Simulation summary

formula & space group & method & compression modulus [GPa] \\
\hline
CuSr$_{2}$ & #139 & SevenNet-l3i5 (machine-learned potential) & 22 \\
ZnHg$_{3}$Se$_{2}$Te$_{2}$ & #25 & PET-OMat-S (machine-learned potential) & 39 \\
Bi$_{2}$HfBa & #166 & PBEsol & 49 \\
AlLuYLaO$_{6}$ & #146 & SevenNet-l3i5 (machine-learned potential) & 150 \\